{"formula": "gaseous BeF⁺", "case": "singlet, cation of: beryllium monofluoride", "xc": "ωB97X-D3(BJ)", "distance between the beryllium and fluorine atoms [angstrom]": 1.327}